First-principles data

C on Si's site near the interface of SiO2 on the polar faces of 4H-SiC, 2.3 Å into the amorphous SiO2 from interface 2, the C face, (000-1), of 4H-SiC against SiO2, at a site bonded to 4 O
functional: hybrid DFT (HSE06)
remark: one site in one model; shallow levels aren't counted; includes a wider rearrangement of the stack; involves a charge that breaks a bond of the interface's own
stable charge with the Fermi level at the VBM of 4H-SiC: 0.00 e
stable charge with the Fermi level at the CBM of 4H-SiC: -2 e